DFT results

TiAl3-type InPd$_3$ was studied in MGGAC, where its N(E) within ~0.4 eV of E$_F$ equals 0.459 states/eV per atom.
Within DFT-r2SCAN, Ga$_\text{Si}$ (next to 1 Ge and 3 Si) in tetragonal Ge$_2$Si$_3$ in #80 (site fraction 1/24) is found to have a lattice constant a of 8.753 angstrom, a length of lattice vector c of 5.529 angstrom, a doped-site bond distance d$_{avg}$, averaged over the 4 nearest neighbours of 2.400 angstrom and an atomic volume change ΔΩ/Ω$_0$ of 0.363 %.
Within DFT-r2SCAN, Hg$_\text{In}$ in cubic Ga$_2$In in #227 (site fraction 1/8) (remark: doubtful) is found to have an energy of substitution of 0.1 eV.
Within r2SCAN+rVV10, Ag$_\text{Fe}$ in CuAl2-type Fe$_2$B (site fraction 1/16) is found to have a N(E) within ~0.4 eV of E$_F$ of 0.424 states/eV per atom, a spin polarization near the Fermi level of -42.25 %, a net spin magnetisation per cell of 34.88 μB and a maximum local spin moment of 2.626 μB.
Within PET-OMAD-S (machine-learned potential), α-CV$_2$(110) surface (7.1 Å thick) is found to have a specific surface energy of 3.0 J m-2.
Neutral V$_\text{Si}$ (3-fold site) in hexagonal Ru$_{12}$Zr$_2$Si$_7$ in #174 (42-atom supercell, referenced to the pure elements) was studied in DFT-r2SCAN, where its formation energy E$_f$ equals 2.4 eV.
Within r2SCAN+D4, Sr2CuSi2O7 in P-421m is found to have a maximum local spin moment of 0.708 μB.
Within vdW-DF2, Bi$_\text{Cd}$ in tetragonal CdYb$_2$S$_4$ in #141 (site fraction 1/4) (remark: doubtful) is found to have a N(E) within ~0.4 eV of E$_F$ of 0.172 states/eV per atom.
Sn substituting for Ge in BaAl2Ge2 in I4/mmm (1 in 10) was studied in AM05, where its N(E) within ~0.4 eV of E$_F$ equals 0.245 states/eV per atom.
Within MACE-MPA-0 (machine-learned potential), orthorhombic RhLa$_3$O$_7$ in #63 is found to have a formation energy per atom of -2.8 eV/atom.
CuPb2 in Fm-3m was studied in SOGGA, where its calculated E$_{gap}$ equals 0.0 eV.
Fe$_\text{Mn}$ in monoclinic MnCa$_2$SbO$_6$ in #11 (site fraction 1/4) was studied in DFT-HSE06 (remark: not the ground state), where its calculated max. energy gap near E$_F$ equals 1.992 eV, its calculated HOMO-LUMO gap equals 1.992 eV, its net spin magnetisation per cell equals 17 μB and its maximum local spin moment equals 4.159 μB.
Pb$_\text{Bi}$ in rhombohedral BiSrBaSbO$_6$ in #146 (site fraction 1/4) was studied in AM05 (remark: doubtful), where its net spin magnetisation per cell equals 0.406 μB and its maximum local spin moment equals 0.083 μB.
tetragonal NiWTi$_2$(110) surface in #123 (4.4 Å thick) was studied in DFT-HSE06, where its electron work function equals 4.3 eV.
Within DFT-PBEsol, tetragonal Sn$_3$CuBa(100) surface in #107 (7.3 Å thick) is found to have an electron work function of 3.8 eV.
Within DFT-HSE06, Cd$_\text{Ni}$ in hexagonal SnNi$_3$ (site fraction 1/18) is found to have an energy of substitution of 0.8 eV.